Computed values

Compound & Symmetry & Functional & Bulk modulus B [GPa] \\
\hline
Co2FeAl & P4/mmm, No. 123 & MACE-MPA-0 (machine-learned potential) & 184 \\
Ge4Te3Se & R3m, No. 160 & MACE-MPA-0 (machine-learned potential) & 31 \\
Sn3PbSe3S & P4/mmm & PET-OMat-S (machine-learned potential) & 46 \\
Al4In2WO12 & P1, No. 1 & MACE-MPA-0+D3(BJ) (machine-learned potential) & 181 \\